Computed values

Crystal & Space group & System & Theory & Remark & Result \\
\hline
TiSn3S4Se4 & R3m & - & PBEsol & - & mean atomic volume 23.8 Å^3/atom \\
WP (tungsten phosphide) & I4_1md & (100) surface plane, 6.4 Å film & PBEsol & - & surface energy σ 2.53 J/m2 \\
cadmium titanium bromide (CdTiBr6) & - & two-dimensional (2D) nanosheet & AM05 & - & electron affinity 5.46 eV \\
2H-AgCoO2 & P63/mmc & neutral Co vacancy, 32-atom cell & r2SCAN+rVV10 & - & calculated electronic gap between occupied and empty levels 0.195 eV \\
Bi4Sb2Te9 & C2/m & - & PBE+D3(BJ) & doubtful: the gap is so narrow that the bands may be crossed or inverted & calculated min. direct gap 0.129 eV \\
BP & P63/mmc & sheet, 4 layers & rVV10 & - & cleavage energy E_cl 0.39 J/m2 \\
intermetallic Fe4Ni & I4/mmm & (001) surface plane, 21.3 Å film & revPBE & - & electron work function 3.22 eV \\
ZrO2 & Pca21 & neutral H interstitial, 24-atom cell, O-rich & PBEsol & - & E_f 2.09 eV \\
ordered Hf0.75Ti0.25S2 & - & two-dimensional (2D) nanosheet & r2SCAN & - & heat of formation -1.73 eV per atom \\
scandium indium gallium nitride (ScInGaN3) & P3m1 & - & PET-OMat-S+D3(BJ) (machine-learned potential) & - & compression modulus 193 GPa \\
vanadium tungsten nitride (VW2N3) & Amm2 & neutral W vacancy defect (Va_W) (site 1 of 2), 30-atom cell, from the pure elements & vdW-DF-cx & doubtful: it includes the strain energy of another functional's geometry & E_f -1.84 eV \\
Hf2Ta3C5 & R-3m & O substituting for C (site 2 of 3), 20% O & rev-vdW-DF2 & - & DOS within ~0.4 eV of E_F 0.347 states/eV per atom \\